crystal & case & theory & remark & orientationally averaged ε$_{∞}$ \\
\hline
Hf$_{0.25}$Zr$_{0.75}$O$_{2}$:Ga (6.25 cat%) in the monoclinic P21/c phase with compensating V_O on 1.56% of sites & fully relaxed Zr$_{23}$Hf$_{7}$Ga$_{2}$O$_{63}$ supercell, one special quasi-random structure & DFT-PBEsol & not checked against measurements & 5.15 \\